1. trigonal Po3Ra2Sr (P-3m1): DFT (r2SCAN) heat of formation -1.76 eV atom⁻¹
2. orthorhombic Ag2AlBiS4 (Pmn2_1): hybrid DFT (HSE06) heat of formation -0.55 eV atom⁻¹
3. triclinic C2In12NP3 (P1): DFT (r2SCAN) heat of formation 0.24 eV atom⁻¹
4. rhombohedral Fe3Sb2Ti2 (R3m): hybrid DFT (HSE06) (remark: doubtful: it includes the strain energy of another functional's geometry) heat of formation 0.01 eV atom⁻¹
5. ScZrSnC (P-6m2): BEEF-vdW (remark: doubtful: it includes the strain energy of another functional's geometry) heat of formation -0.77 eV atom⁻¹
6. BaRh2B2 (I4/mmm): hybrid DFT (HSE06) (remark: doubtful: it includes the strain energy of another functional's geometry) heat of formation -0.63 eV atom⁻¹
7. monoclinic HfPt2S3Se3 (Cm): rVV10 heat of formation -0.71 eV atom⁻¹
8. orthorhombic Co4Ge2Hf2Si2Ta (Imm2): DFT (PBEsol) heat of formation -0.73 eV atom⁻¹
9. rhombohedral GeSeSnTe (R3m): DFT (PBEsol) heat of formation -0.26 eV atom⁻¹
10. trigonal Al2Ba2O9SnSr (P-3m1): MS-B86bl heat of formation -2.32 eV atom⁻¹
11. orthorhombic boron monoselenide (Fmm2): DFT (LDA) (remark: doubtful: it includes the strain energy of another functional's geometry) heat of formation -0.13 eV atom⁻¹
12. rhombohedral BeSSe3Zn3 (R3m): PET-MAD-S 1.6 (machine-learned potential) heat of formation -0.92 eV atom⁻¹
13. tetragonal Ni2Sb2Sr (P4/nmm): PET-OMat-S (machine-learned potential) heat of formation -0.53 eV atom⁻¹
14. SnGeTe2 (R3m), sheet, 1 layer: rev-vdW-DF2 heat of formation -0.05 eV atom⁻¹
15. trigonal BaSn2SrZn2 (P-3m1): DFT (PBEsol) heat of formation -0.55 eV atom⁻¹
16. Heusler CuRh2Sn: PET-OMat-S (machine-learned potential) heat of formation -0.34 eV atom⁻¹
17. MgIr2Sn2 (P-3m1): DFT (PBEsol) heat of formation -0.31 eV atom⁻¹
18. tetragonal In4Mg4Sn (I4/mmm): DFT (r2SCAN) heat of formation -0.07 eV atom⁻¹
19. orthorhombic HfIr3Ru3Sc3Zr2 (Imm2): PET-OMat-S (machine-learned potential) heat of formation -0.86 eV atom⁻¹
20. tetragonal Cu2Si2Y (I4/mmm): OFR2 (remark: doubtful: it includes the strain energy of another functional's geometry) heat of formation -0.62 eV atom⁻¹
21. tetragonal Fe5NbV4 (P4/mmm): MS1 (remark: doubtful: it includes the strain energy of another functional's geometry) heat of formation -0.15 eV atom⁻¹
22. BaLaPd2P2 (P-3m1): r2SCAN+SOC (remark: doubtful: it includes the strain energy of another functional's geometry) heat of formation -1.29 eV atom⁻¹
23. RbTiSe2 (C2/c): DFT (LDA) (remark: doubtful: it includes the strain energy of another functional's geometry) heat of formation -1.15 eV atom⁻¹
24. monoclinic Mg6SSe5 (C2/m): optB86b-vdW (remark: doubtful: it includes the strain energy of another functional's geometry) heat of formation -1.36 eV atom⁻¹
25. rhombohedral AgCl6LiMnPb (R3): DFT (PBEsol) heat of formation -1.12 eV atom⁻¹
26. Hf4TiSSe9 (Cm): optB88-vdW (remark: doubtful: it includes the strain energy of another functional's geometry) heat of formation -1.39 eV atom⁻¹
27. tetragonal CdHg4S2Se3 (I-4m2): vdW-DF3-opt1 (remark: doubtful: it includes the strain energy of another functional's geometry) heat of formation -0.26 eV atom⁻¹
28. monoclinic Cr21Nb2V (C2/m): DFT (r2SCAN) (remark: doubtful: the reference from which the result counts may be unsound) heat of formation 0.27 eV atom⁻¹
29. tetragonal Mg2TiZr2 (I4/mmm): PET-MAD-S 1.6 (machine-learned potential) heat of formation 0.02 eV atom⁻¹
30. monoclinic Sb2SeTe2 (P2/m): rVV10 (remark: doubtful: it includes the strain energy of another functional's geometry) heat of formation -0.13 eV atom⁻¹
31. tetragonal Ag2BaSn2 (I4/mmm): r2SCAN+SOC heat of formation -0.44 eV atom⁻¹
32. orthorhombic CdLa6Ru6Zn2 (Immm): PET-OMat-S (machine-learned potential) heat of formation -0.21 eV atom⁻¹